Simulation summary

| compound | system | theory | remark | result |
|---|---|---|---|---|
| amorphous indium gallium zinc oxide with an atomic ratio of In:Ga:Zn = 5:1:3 | In atom (bonded to 6 O; 3.66 Å from the defect) at interstitial H (charge -1; as H on metal; nearest metals In at 1.8 Å, In at 2.1 Å, Zn at 2.3 Å, In at 3.2 Å and In at 3.3 Å) | LAK on r2SCAN geometries | such values missed their lab check, which had only other elements; a learned potential made the glass; usually not the lowest form at this charge; includes a lasting rearrangement of the glass; the sign means little, as η is near 1 | quadrupole coupling C_Q of ¹¹⁵In 180 MHz |
| amorphous InGaZnO₄ cooled from the melt at 270 K/ps | In atom (with a share of the trapped electrons; neighbours O at 2.09, 2.23, 2.31 and 2.59 Å; nearest metal Zn at 2.50 Å; 4.33 Å from the defect) at interstitial H (charge -1; as a hydroxyl; nearest metals Ga at 2.5 Å, Zn at 2.6 Å, Ga at 2.6 Å, In at 2.8 Å and Ga at 3.0 Å) | HSE06 on r2SCAN geometries | such values missed their lab check, which had only other elements; a learned potential made the glass; metals trap two of the electrons, and in HSE06 such forms are almost never as stable as charge +1; includes a lasting rearrangement of the glass | quadrupole coupling C_Q of ¹¹⁵In -496 MHz; field-gradient asymmetry η 0.18 |
| indium gallium oxide (amorphous, 3 In per 1 Ga) | In atom (bonded to 4 O; to 5 O without the defect; 2.26 Å from the defect) at an O vacancy (charge 0; the missing O was bonded to 3 In; nearest metals In at 1.8 Å, In at 2.2 Å, In at 2.3 Å, In at 2.8 Å and Ga at 3.8 Å) | r2SCAN | such values missed their lab check, which had only other elements; a learned potential made the glass | quadrupole coupling C_Q of ¹¹⁵In 238 MHz; field-gradient asymmetry η 0.30 |
| amorphous indium gallium zinc oxide with an atomic ratio of In:Ga:Zn = 2:1:2 | In atom (bonded to 5 O at 2.09 to 2.18 Å) (the lower in coupling of 2 such), quenched structure 3, no defects | r2SCAN with semicore states | such values missed their lab check, which had only other elements; a learned potential made the glass | quadrupole coupling C_Q of ¹¹⁵In 198 MHz |
| amorphous indium gallium zinc oxide with an atomic ratio of In:Ga:Zn = 5:1:6 | In atom (bonded to 6 O; 3.77 Å from the defect) at interstitial H (charge -1; as H on metal; nearest metals Zn at 1.7 Å, Zn at 1.8 Å, In at 2.6 Å, In at 2.9 Å and Ga at 3.0 Å) | LAK on r2SCAN geometries | such values missed their lab check, which had only other elements; a learned potential made the glass; usually not the lowest form at this charge | quadrupole coupling C_Q of ¹¹⁵In -402 MHz |
| amorphous indium gallium zinc oxide with an atomic ratio of In:Ga:Zn = 1:1:2 | In atom (bonded to 4 O and 1 H; to 5 O without the defect; 1.77 Å from the defect) at an O vacancy holding two H (charge 0; as two H on metals; the missing O was bonded to 2 In and 2 Zn; nearest metals Zn at 1.8 Å, In at 2.2 Å, In at 2.4 Å, Zn at 3.0 Å and Ga at 3.4 Å) | r2SCAN | such values missed their lab check, which had only other elements; a learned potential made the glass | quadrupole coupling C_Q of ¹¹⁵In 137 MHz; field-gradient asymmetry η 0.56 |
| amorphous indium gallium zinc oxide with an atomic ratio of In:Ga:Zn = 1:1:4 | In atom (bonded to 5 O; 3.91 Å from the defect) at an O vacancy (charge 0; the missing O was bonded to 1 In, 1 Ga and 1 Zn; nearest metals Ga at 1.4 Å, Zn at 1.5 Å, In at 2.8 Å, Ga at 3.3 Å and Zn at 3.5 Å) | HSE06 on r2SCAN geometries | such values missed their lab check, which had only other elements; a learned potential made the glass; the sign means little, as η is near 1 | quadrupole coupling C_Q of ¹¹⁵In -151 MHz |
| amorphous In-Ga-Zn oxide (In:Ga:Zn = 3:1:1) | In atom (bonded to 6 O; 3.84 Å from the defect) at interstitial H (charge -1; as H on metal; nearest metals Zn at 1.6 Å, Zn at 1.7 Å, In at 2.6 Å, In at 2.7 Å and In at 3.5 Å) | HSE06 on r2SCAN geometries | such values missed their lab check, which had only other elements; a learned potential made the glass; usually not the lowest form at this charge; includes a lasting rearrangement of the glass | quadrupole coupling C_Q of ¹¹⁵In 180 MHz |
| indium zinc oxide (amorphous, 1 In per 1 Zn) | In atom (bonded to 5 O; 3.41 Å from the defect) at an O vacancy holding two H (charge 0; as two H on metals; the missing O was bonded to 4 In; nearest metals In at 2.1 Å, In at 2.2 Å, In at 2.2 Å, In at 2.3 Å and Zn at 3.5 Å) | LAK on r2SCAN geometries | such values missed their lab check, which had only other elements; a learned potential made the glass | quadrupole coupling C_Q of ¹¹⁵In -185 MHz |
| In₂O₃ with an amorphous structure | In atom (bonded to 6 O at 2.06 to 2.40 Å), quenched structure 4, no defects | r2SCAN with semicore states | such values missed their lab check, which had only other elements; a learned potential made the glass; the sign means little, as η is near 1 | quadrupole coupling C_Q of ¹¹⁵In -263 MHz |
| amorphous In-Ga-Zn oxide (In:Ga:Zn = 4:1:1) | In atom (bonded to 6 O; 3.66 Å from the defect) at an O vacancy holding one H (charge -1; as H on metal; the missing O was bonded to 3 In and 1 Zn; nearest metals Zn at 1.6 Å, In at 2.1 Å, In at 2.2 Å, In at 3.6 Å and In at 3.7 Å) | HSE06 on r2SCAN geometries | such values missed their lab check, which had only other elements; a learned potential made the glass; it may ionize in a larger cell; metals trap two of the electrons, and in HSE06 such forms are almost never as stable as charge +1; includes a lasting rearrangement of the glass; the sign means little, as η is near 1 | quadrupole coupling C_Q of ¹¹⁵In -147 MHz |
| amorphous indium gallium zinc oxide with an atomic ratio of In:Ga:Zn = 10:1:1 | In atom (bonded to 5 O at 2.04 to 2.30 Å), quenched structure 4, no defects | HSE06 on r2SCAN geometries | such values missed their lab check, which had only other elements; a learned potential made the glass | quadrupole coupling C_Q of ¹¹⁵In -361 MHz |
| amorphous indium gallium zinc oxide with an atomic ratio of In:Ga:Zn = 4:2:3 | In atom (bonded to 6 O; 3.79 Å from the defect) at an O vacancy (charge 0; the missing O was bonded to 1 In, 1 Ga and 1 Zn; nearest metals Ga at 1.5 Å, Zn at 1.6 Å, In at 2.1 Å, In at 3.2 Å and In at 3.4 Å) | HSE06 on r2SCAN geometries | such values missed their lab check, which had only other elements; a learned potential made the glass | quadrupole coupling C_Q of ¹¹⁵In 144 MHz |
| amorphous indium gallium zinc oxide with an atomic ratio of In:Ga:Zn = 1:4:1 | In atom (bonded to 5 O; 2.62 Å from the defect) at interstitial H (charge +1; as a hydroxyl; nearest metals Ga at 2.4 Å, Ga at 2.6 Å, In at 2.6 Å, Ga at 2.8 Å and Ga at 2.9 Å) | r2SCAN | such values missed their lab check, which had only other elements; a learned potential made the glass; includes a lasting rearrangement of the glass | quadrupole coupling C_Q of ¹¹⁵In 227 MHz; field-gradient asymmetry η 0.38 |
| amorphous In-Zn oxide (In:Zn = 2:1) | In atom (bonded to 6 O at 2.15 to 2.27 Å), defect-free, quenched sample 2 | r2SCAN with semicore states | such values missed their lab check, which had only other elements; a learned potential made the glass | quadrupole coupling C_Q of ¹¹⁵In 97 MHz |
| amorphous indium gallium zinc oxide with an atomic ratio of In:Ga:Zn = 3:1:2 | In atom (bonded to 6 O; 3.89 Å from the defect) at interstitial H (charge -1; as a hydroxyl; nearest metals Zn at 2.5 Å, Ga at 2.6 Å, Zn at 2.6 Å, Zn at 2.6 Å and In at 2.7 Å) | LAK on r2SCAN geometries | such values missed their lab check, which had only other elements; a learned potential made the glass; it may ionize in a larger cell; metals trap two of the electrons, and in HSE06 such forms are almost never as stable as charge +1; includes a lasting rearrangement of the glass; the sign means little, as η is near 1 | quadrupole coupling C_Q of ¹¹⁵In 168 MHz |
| amorphous In-Zn oxide (In:Zn = 1:3) | In atom (bonded to 5 O and 1 H; to 6 O without the defect; 1.95 Å from the defect) at an O vacancy holding one H (charge +1; as H on metal; the missing O was bonded to 2 In and 1 Zn; nearest metals Zn at 1.8 Å, In at 2.1 Å, Zn at 2.7 Å, In at 2.7 Å and Zn at 2.9 Å) | LAK on r2SCAN geometries | such values missed their lab check, which had only other elements; a learned potential made the glass; includes a lasting rearrangement of the glass | quadrupole coupling C_Q of ¹¹⁵In 63 MHz |
| indium gallium oxide (amorphous, 2 In per 1 Ga) | In atom (bonded to 5 O and 1 H; to 5 O without the defect; 2.20 Å from the defect) at interstitial H (charge -1; as H on metal; nearest metals In at 1.8 Å, In at 2.2 Å, In at 2.5 Å, In at 3.0 Å and In at 3.2 Å) | r2SCAN | such values missed their lab check, which had only other elements; a learned potential made the glass; usually not the lowest form at this charge; includes a lasting rearrangement of the glass | quadrupole coupling C_Q of ¹¹⁵In 139 MHz; field-gradient asymmetry η 0.45 |
| amorphous In-Ga-Zn oxide (In:Ga:Zn = 2:2:1) | In atom (bonded to 5 O; 2.60 Å from the defect) at interstitial H (charge +1; as a hydroxyl; nearest metals In at 2.4 Å, In at 2.6 Å, Ga at 2.7 Å, In at 3.1 Å and In at 3.3 Å) | HSE06 on r2SCAN geometries | such values missed their lab check, which had only other elements; a learned potential made the glass; includes a lasting rearrangement of the glass | quadrupole coupling C_Q of ¹¹⁵In 238 MHz |
| amorphous In-Ga-Zn oxide (In:Ga:Zn = 2:1:1) | In atom (bonded to 5 O at 2.09 to 2.20 Å), defect-free, quenched sample 5 | r2SCAN | such values missed their lab check, which had only other elements; a learned potential made the glass | quadrupole coupling C_Q of ¹¹⁵In 158 MHz; field-gradient asymmetry η 0.83 |
| indium zinc oxide (amorphous, 5 In per 1 Zn) | In atom (bonded to 7 O; to 6 O without the defect; 3.97 Å from the defect) at an O vacancy holding two H (charge +2; as one H on metal and a hydroxyl; the missing O was bonded to 3 In; nearest metals In at 2.1 Å, In at 2.1 Å, In at 2.3 Å, In at 3.4 Å and In at 3.6 Å) | r2SCAN | such values missed their lab check, which had only other elements; a learned potential made the glass; includes a lasting rearrangement of the glass | quadrupole coupling C_Q of ¹¹⁵In 114 MHz; field-gradient asymmetry η 0.74 |
| indium gallium oxide (amorphous, 1 In per 1 Ga) | In atom (bonded to 5 O; 2.87 Å from the defect) at interstitial H (charge +1; as a hydroxyl; nearest metals Ga at 2.4 Å, In at 2.6 Å, In at 2.6 Å, In at 2.9 Å and In at 3.2 Å) | LAK on r2SCAN geometries | such values missed their lab check, which had only other elements; a learned potential made the glass | quadrupole coupling C_Q of ¹¹⁵In -182 MHz |
| amorphous indium gallium zinc oxide with an atomic ratio of In:Ga:Zn = 1:2:1 | In atom (with a share of the trapped electrons; neighbours O at 2.11, 2.13, 2.31 and 2.50 Å; nearest metal In at 2.92 Å; 2.64 Å from the defect) at interstitial H (charge -1; as a hydroxyl; nearest metals In at 2.5 Å, In at 2.6 Å, In at 2.6 Å, Ga at 2.9 Å and In at 3.0 Å) | LAK on r2SCAN geometries | such values missed their lab check, which had only other elements; a learned potential made the glass; it may ionize in a larger cell; metals trap two of the electrons, and in HSE06 such forms are almost never as stable as charge +1; includes a lasting rearrangement of the glass | quadrupole coupling C_Q of ¹¹⁵In 214 MHz; field-gradient asymmetry η 0.54 |
| indium zinc oxide (amorphous, 1 In per 2 Zn) | In atom (bonded to 4 O; to 5 O without the defect; 2.41 Å from the defect) at an O vacancy (charge +2; the missing O was bonded to 3 In and 2 Zn; nearest metals Zn at 2.2 Å, In at 2.4 Å, In at 2.4 Å, Zn at 2.4 Å and In at 2.6 Å) | r2SCAN | such values missed their lab check, which had only other elements; a learned potential made the glass | quadrupole coupling C_Q of ¹¹⁵In 175 MHz; field-gradient asymmetry η 0.77 |